{"formula": "a-InGaZnO₄ cooled at a rate of 270 × 10¹² K/s", "case": "Ga atom (bonded to 4 O; 3.83 Å from the defect) at an O vacancy holding two H (charge 0; as two H on metals; the missing O was bonded to 2 In and 1 Ga; nearest metals Ga at 1.8 Å, In at 2.3 Å, Zn at 2.8 Å, In at 2.9 Å and Zn at 3.5 Å)", "xc": "LAK on r2SCAN geometries", "remark": "such values missed their lab check; a learned potential made the glass; includes a lasting rearrangement of the glass", "quadrupole coupling C_Q of ⁷¹Ga [MHz]": -18.0}